First-principles data

| formula | method | interfacial energy σ [J m⁻²] |
|---|---|---|
| interface between AuAl2 and AlN (0001) | r²SCAN | 2.12 |